| crystal | space group | system | method | remark | total magnetization of the cell [μB] | maximum site-projected spin moment [μB] |
|---|---|---|---|---|---|---|
| Cs3IrO4 | I4/mmm | Cl substituting for O, 1 in 16 | r2SCAN+D3(BJ)-ATM | - | 7 | 0.789 |
| Co₅B₂P | Fmmm, no. 69 | - | SOGGA | - | 5.198 | 0.396 |
| W₃Se₂Te₄ | P-6m2, no. 187 | bromine-for-selenium substitution, sublattice concentration 1/8 | DFT-LDA | doubtful | 0.001 | 0.000 |
| V2Pt2S3Se5 | Cm | Te substituting for S (site 2 of 3), 1 in 6 | r2SCAN+rVV10 | - | 4 | 1.357 |